Simulation summary

crystal; space group; method; result
ordered Sc0.2In0.8N; P3m1, No. 156; PET-MAD, harmonic, on a structure that the potential relaxed and DFT didn't; "frequency of the softest zone-centre optic mode with a machine-learning interatomic potential (negative when imaginary) 9 cm^-1; maximum phonon frequency at Γ from a machine-learned interatomic potential (no NAC) 605 cm^-1; lowest vibrational wavenumber among modes that double the unit cell (machine-learned force field, negative when imaginary) 4 cm^-1; imaginary soft-mode frequency from an ML potential (most negative value, 0 if none) 0 cm^-1; phonon ω_max (MLIP) 655 cm^-1; first moment of the normalised phonon DOS from a machine-learned potential 339 cm^-1"
NiMg2P2; Immm, No. 71; PET-MAD, harmonic, on a structure that the potential relaxed and DFT didn't; "frequency of the softest zone-centre optic mode with a machine-learning interatomic potential (negative when imaginary) 118 cm^-1; maximum phonon frequency at Γ from a machine-learned interatomic potential (no NAC) 388 cm^-1; lowest vibrational wavenumber among modes that double the unit cell (machine-learned force field, negative when imaginary) 69 cm^-1; imaginary soft-mode frequency from an ML potential (most negative value, 0 if none) 0 cm^-1; phonon ω_max (MLIP) 397 cm^-1; first moment of the normalised phonon DOS from a machine-learned potential 241 cm^-1"
MgLaAgSe3; Pnma, No. 62; PET-MAD, harmonic, on a structure that the potential relaxed and DFT didn't; "frequency of the softest zone-centre optic mode with a machine-learning interatomic potential (negative when imaginary) 21 cm^-1; maximum phonon frequency at Γ from a machine-learned interatomic potential (no NAC) 255 cm^-1; lowest vibrational wavenumber among modes that double the unit cell (machine-learned force field, negative when imaginary) 15 cm^-1; imaginary soft-mode frequency from an ML potential (most negative value, 0 if none) 0 cm^-1; phonon ω_max (MLIP) 257 cm^-1; first moment of the normalised phonon DOS from a machine-learned potential 124 cm^-1"
AgGaSn2Bi4; Cm; PET-MAD, harmonic, on a structure that the potential relaxed and DFT didn't; "frequency of the softest zone-centre optic mode with a machine-learning interatomic potential (negative when imaginary) 3 cm^-1; maximum phonon frequency at Γ from a machine-learned interatomic potential (no NAC) 203 cm^-1; lowest vibrational wavenumber among modes that double the unit cell (machine-learned force field, negative when imaginary) -46 cm^-1; imaginary soft-mode frequency from an ML potential (most negative value, 0 if none) -46 cm^-1; phonon ω_max (MLIP) 203 cm^-1"
UAgSmO5; P2_1/c, No. 14; PET-OMat, harmonic, on a structure that the potential relaxed and DFT didn't; "frequency of the softest zone-centre optic mode with a machine-learning interatomic potential (negative when imaginary) 16 cm^-1; maximum phonon frequency at Γ from a machine-learned interatomic potential (no NAC) 752 cm^-1; lowest vibrational wavenumber among modes that double the unit cell (machine-learned force field, negative when imaginary) 14 cm^-1; imaginary soft-mode frequency from an ML potential (most negative value, 0 if none) 0 cm^-1; phonon ω_max (MLIP) 760 cm^-1; first moment of the normalised phonon DOS from a machine-learned potential 272 cm^-1"
Cu2Zn3S4; Cm; a learned potential, harmonic, on a structure that the potential relaxed and DFT didn't; "frequency of the softest zone-centre optic mode with a machine-learning interatomic potential (negative when imaginary) 6 cm^-1; maximum phonon frequency at Γ from a machine-learned interatomic potential (no NAC) 410 cm^-1; lowest vibrational wavenumber among modes that double the unit cell (machine-learned force field, negative when imaginary) 3 cm^-1; imaginary soft-mode frequency from an ML potential (most negative value, 0 if none) 0 cm^-1; phonon ω_max (MLIP) 434 cm^-1; first moment of the normalised phonon DOS from a machine-learned potential 204 cm^-1"
Mn2Au2Te; P4/nmm; PET-OMat, harmonic, on a structure that the potential relaxed and DFT didn't; "frequency of the softest zone-centre optic mode with a machine-learning interatomic potential (negative when imaginary) -7 cm^-1; maximum phonon frequency at Γ from a machine-learned interatomic potential (no NAC) 204 cm^-1; lowest vibrational wavenumber among modes that double the unit cell (machine-learned force field, negative when imaginary) -7 cm^-1; phonon ω_max (MLIP) 212 cm^-1"
Cr3SrSi; Pmma, No. 51; PET-OMat, harmonic, on a structure that the potential relaxed and DFT didn't; "frequency of the softest zone-centre optic mode with a machine-learning interatomic potential (negative when imaginary) -26 cm^-1; maximum phonon frequency at Γ from a machine-learned interatomic potential (no NAC) 384 cm^-1; lowest vibrational wavenumber among modes that double the unit cell (machine-learned force field, negative when imaginary) -23 cm^-1; imaginary soft-mode frequency from an ML potential (most negative value, 0 if none) -26 cm^-1; phonon ω_max (MLIP) 399 cm^-1"
Mg3VN2Se2; Pca21; PET-MAD, harmonic, on a structure that the potential relaxed and DFT didn't; "frequency of the softest zone-centre optic mode with a machine-learning interatomic potential (negative when imaginary) 32 cm^-1; maximum phonon frequency at Γ from a machine-learned interatomic potential (no NAC) 881 cm^-1; lowest vibrational wavenumber among modes that double the unit cell (machine-learned force field, negative when imaginary) 17 cm^-1; imaginary soft-mode frequency from an ML potential (most negative value, 0 if none) 0 cm^-1; phonon ω_max (MLIP) 881 cm^-1; first moment of the normalised phonon DOS from a machine-learned potential 286 cm^-1"
Cu5Co3Ca; P3m1, No. 156; PET-OMat, harmonic, on a structure that the potential relaxed and DFT didn't; "frequency of the softest zone-centre optic mode with a machine-learning interatomic potential (negative when imaginary) 17 cm^-1; maximum phonon frequency at Γ from a machine-learned interatomic potential (no NAC) 284 cm^-1; lowest vibrational wavenumber among modes that double the unit cell (machine-learned force field, negative when imaginary) 8 cm^-1; imaginary soft-mode frequency from an ML potential (most negative value, 0 if none) 0 cm^-1; phonon ω_max (MLIP) 284 cm^-1; first moment of the normalised phonon DOS from a machine-learned potential 164 cm^-1"
SnZnAu3Fe3Mo; P4mm, No. 99; PET-OMat, harmonic, on a structure that the potential relaxed and DFT didn't; "frequency of the softest zone-centre optic mode with a machine-learning interatomic potential (negative when imaginary) 8 cm^-1; maximum phonon frequency at Γ from a machine-learned interatomic potential (no NAC) 294 cm^-1; lowest vibrational wavenumber among modes that double the unit cell (machine-learned force field, negative when imaginary) -17 cm^-1; imaginary soft-mode frequency from an ML potential (most negative value, 0 if none) -17 cm^-1; phonon ω_max (MLIP) 295 cm^-1"
Ga3AuO6; P2/m, No. 10; PET-MAD, harmonic, on a structure that the potential relaxed and DFT didn't; "frequency of the softest zone-centre optic mode with a machine-learning interatomic potential (negative when imaginary) 71 cm^-1; maximum phonon frequency at Γ from a machine-learned interatomic potential (no NAC) 774 cm^-1; lowest vibrational wavenumber among modes that double the unit cell (machine-learned force field, negative when imaginary) 33 cm^-1; imaginary soft-mode frequency from an ML potential (most negative value, 0 if none) 0 cm^-1; phonon ω_max (MLIP) 804 cm^-1; first moment of the normalised phonon DOS from a machine-learned potential 375 cm^-1"
GaInS; P-3m1, No. 164; PET-MAD, harmonic, on a structure that the potential relaxed and DFT didn't; "frequency of the softest zone-centre optic mode with a machine-learning interatomic potential (negative when imaginary) 2 cm^-1; maximum phonon frequency at Γ from a machine-learned interatomic potential (no NAC) 362 cm^-1; lowest vibrational wavenumber among modes that double the unit cell (machine-learned force field, negative when imaginary) -36 cm^-1; imaginary soft-mode frequency from an ML potential (most negative value, 0 if none) -36 cm^-1; phonon ω_max (MLIP) 379 cm^-1"
Bi5Rh4Ni; P6_3/mmc, No. 194; a learned potential, harmonic, on a structure that the potential relaxed and DFT didn't; "frequency of the softest zone-centre optic mode with a machine-learning interatomic potential (negative when imaginary) 25 cm^-1; maximum phonon frequency at Γ from a machine-learned interatomic potential (no NAC) 223 cm^-1; lowest vibrational wavenumber among modes that double the unit cell (machine-learned force field, negative when imaginary) 13 cm^-1; imaginary soft-mode frequency from an ML potential (most negative value, 0 if none) 0 cm^-1; phonon ω_max (MLIP) 225 cm^-1; first moment of the normalised phonon DOS from a machine-learned potential 115 cm^-1"
LuAl3O6; C2/c; PET-MAD, harmonic, on a structure that the potential relaxed and DFT didn't; "frequency of the softest zone-centre optic mode with a machine-learning interatomic potential (negative when imaginary) 92 cm^-1; maximum phonon frequency at Γ from a machine-learned interatomic potential (no NAC) 876 cm^-1; lowest vibrational wavenumber among modes that double the unit cell (machine-learned force field, negative when imaginary) 71 cm^-1; imaginary soft-mode frequency from an ML potential (most negative value, 0 if none) 0 cm^-1; phonon ω_max (MLIP) 927 cm^-1; first moment of the normalised phonon DOS from a machine-learned potential 443 cm^-1"
Ta3O4N; P6_3/m, No. 176; PET-MAD, harmonic, on a structure that the potential relaxed and DFT didn't; "frequency of the softest zone-centre optic mode with a machine-learning interatomic potential (negative when imaginary) 30 cm^-1; maximum phonon frequency at Γ from a machine-learned interatomic potential (no NAC) 958 cm^-1; lowest vibrational wavenumber among modes that double the unit cell (machine-learned force field, negative when imaginary) 18 cm^-1; imaginary soft-mode frequency from an ML potential (most negative value, 0 if none) 0 cm^-1; phonon ω_max (MLIP) 958 cm^-1; first moment of the normalised phonon DOS from a machine-learned potential 374 cm^-1"